DFT results

vdW-DF3-opt2 gives SrAg2GaSn (Imm2) (remark: doubtful: it includes the strain energy of another functional's geometry) an E_f of -0.36 eV per atom.